First-principles data

According to AM05, K2H2Te (C2/c) has a formation energy of -0.66 eV/atom.
According to HSE06+D3(BJ), C3F3BrN2S3 (P21/m) has a formation energy of -0.36 eV/atom.
According to PBEsol, ordered BaMg2Zn0.5Cd0.5Cu (P4mm) has a formation energy of -0.09 eV/atom.
According to PET-OMAD-S (machine-learned potential), Mg2Ge3ZnS6 (P2/m) has a formation energy of -0.72 eV/atom.